Simulation summary

[PBE] MgZnTe2 (R3m): lowest optical phonon frequency at Γ (imaginary shown as negative) = 39.75 cm-1
[PET-MAD-S 1.6+D3(BJ) (machine-learned potential)] Ga2SeTe (P63mc, No. 186), -1.5% isotropic strain within the (0001) plane: lowest optical phonon frequency at Γ (imaginary shown as negative) = 17.75 cm-1
[LDA] BaLaO6Zr2 (Fm-3m, No. 225): lowest optical phonon frequency at Γ (imaginary shown as negative) = -184.0 cm-1
[PBE] GeSi2Sn (Pmm2, No. 25): lowest optical phonon frequency at Γ (imaginary shown as negative) = 80.43 cm-1
[PET-MAD-S 1.6 (machine-learned potential)] α-Li2O, +2.4% isotropic strain within the (110) plane: lowest optical phonon frequency at Γ (imaginary shown as negative) = 399.4 cm-1
[LDA] α-Zr: lowest optical phonon frequency at Γ (imaginary shown as negative) = 49.19 cm-1
[MACE-MPA-0 (machine-learned potential)] Nb2TaW2 (I4/mmm, No. 139): lowest optical phonon frequency at Γ (imaginary shown as negative) = 86.20 cm-1
[PBEsol] CdGe2O6Zn (R3, No. 146), in the CdZnHf2O6 lattice (remark: doubtful: the cells may differ in a second way, such as a distortion that only some of them made, so their differences needn't come from the stated change): lowest optical phonon frequency at Γ (imaginary shown as negative) = 72.78 cm-1